First-principles data

We ran r2SCAN molecular dynamics on the recoil ejection of Al(NH3) from the surface of AlN(0001) surface with NH₂ on 75 % of the outermost Al atoms and NH₃ on the remaining 25 % (kick along the outward normal to the group Al(NH3) as a whole, which has 3 Al-N bonds to the surface and whose Al lies 2.54 Å below the highest atom, 1.00 nm² cell at 0 K, one trajectory after a recoil of 23.66 eV, the departing fragment being the kicked atoms with any ligands that hung on them, less any that have broken away) and found that its rise of the departing fragment (at 44.68 fs) is 3.54 Å, its rise of the departing fragment (at 52.27 fs) is 4.02 Å, its rise of the departing fragment (at 60.22 fs) is 4.52 Å, its rise of the departing fragment (at 88.57 fs) is 5.04 Å and its rise of the departing fragment (at 105.07 fs) is 5.52 Å.
When the recoil ejection of Al from the surface of hydroxylated α-Al2O3(0001), with 15.3 bridging OH per nm² (kick along the outward normal to the Al atom, which has 6 Al-O bonds to the surface and lies 1.76 Å below the highest atom, 1.37 nm² cell at 0 K, one trajectory after a recoil of 8.111 eV, the departing fragment being the kicked atoms with any ligands that hung on them, less any that have broken away) is calculated with r2SCAN molecular dynamics (remark: may be off, as the trajectory didn't conserve energy well), the rise of the departing fragment (at 144.17 fs) is 3.52 Å, the rise of the departing fragment (at 160.67 fs) is 4.02 Å, the rise of the departing fragment (at 230.69 fs) is 4.52 Å and the rise of the departing fragment (at 259.24 fs) is 5.01 Å.
We ran r2SCAN molecular dynamics on the recoil ejection of SiF2 from the surface of HF-modified (5.5 nm⁻²) reconstructed a-SiO₂ surface with free OH (kick along the outward normal to the group SiF2 as a whole, which has 2 Si-O bonds to the surface and whose Si lies 2.10 Å below the highest atom, 1.45 nm² cell at 0 K, one trajectory after a recoil of 19.89 eV, the departing fragment being the kicked atoms with any ligands that hung on them, less any that have broken away) (remark: a learned potential made the glass) and found that its rise of the departing fragment (at 7.09 fs) is 0.53 Å, its rise of the departing fragment (at 14.27 fs) is 1.02 Å, its rise of the departing fragment (at 22.92 fs) is 1.54 Å, its rise of the departing fragment (at 32.37 fs) is 2.02 Å, its rise of the departing fragment (at 44.34 fs) is 2.55 Å and its rise of the departing fragment (at 57.84 fs) is 3.05 Å.
When the recoil ejection of Hf from the surface of (1̄11) facet of monoclinic HfO₂, bare before replacement of O by 2 Br at 3.1 nm⁻² (kick along the outward normal to the Hf atom, which has 5 Hf-O and 2 Hf-Br bonds to the surface and lies 2.43 Å below the highest atom, 1.31 nm² cell at 0 K, one trajectory after a recoil of 18.24 eV, the departing fragment being the kicked atoms with any ligands that hung on them, less any that have broken away) is calculated with r2SCAN molecular dynamics (remark: may be off, as the trajectory didn't conserve energy well), the rise of the departing fragment (at 172.72 fs) is 3.52 Å, the rise of the departing fragment (at 271.72 fs) is 4.02 Å, the rise of the departing fragment (at 316.24 fs) is 4.51 Å and the rise of the departing fragment (at 365.6 fs) is 5.00 Å.